With PET-MAD-S 1.6 (machine-learned potential), we obtain for Bi7As in R3m a G_Hill of 13.39 GPa, a Hill Young's modulus EH of 34.90 GPa, a highest zone-center phonon frequency of the computed cell of 153.8 cm⁻¹, a ν (Hill average) of 0.303, a longitudinal wave speed cL in a polycrystal of 2.285 km s⁻¹ and a shear sound speed (polycrystalline) of 1.214 km s⁻¹. With r²SCAN, we obtain for orthorhombic MgZn₄S₃O₂ in No. 44 a D_calc of 4.217 g/cm³, an average nearest-neighbour interatomic distance of 2.090 angstrom, a unit-cell edge length a of 3.609 angstrom, a b lattice parameter of 18.17 angstrom, a c of 4.971 angstrom and a mean O–neighbor distance (4 nearest neighbors) of 2.027 angstrom. Calculations on the wurtzite germanium carbide (101̄0) surface in No. 186 (8.4 Å film with H-terminated surfaces) with HSE06@PBE yield a calculated Eg of 3.6 eV. Calculations on an As atom occupying an O lattice site (AsO) (7-fold site) in tetragonal Cs₂RbTaO₈ in No. 121 (1 out of 16) with GGA-PBE (remark: doubtful: it includes the strain energy of another functional's geometry) yield an energy of substitution of 2.0 eV.